compound & case & theory & remark & infrared intensity (per cell, summed over both in-plane directions) [km/mol] \\
\hline
α-cristobalite SiO2(101) surface with 4.9 single silanol groups per nm² & band of the umbrella of CH3 bonded to C (2 modes per cell) at the reacting site after the step O-H* + Hf(MeCp)2Me(OMe) → O-Hf(MeCp)2Me* + MeOH, cell covering 1.6 square nanometres & DFT-PBEsol & not checked against measurements; the product may have lower forms; rough, from few k-points & 7.3 \\